Computed values

r2SCAN with HSE06 band edges predicts that Li on Ca's site in antiperovskite Ca3SnO [Pm-3m] (in the growth that favours it most) has a defect formation energy E^f for a mid-gap Fermi level of 0.08 eV.
r2SCAN with HSE06 band edges predicts that a Ga-on-Bi antisite in Bi3Ga5O12 [Ia-3d] (growth conditions giving the lowest defect formation energy) (remark: further charges may be stable) has a defect formation energy E^f for a mid-gap Fermi level of 1.78 eV.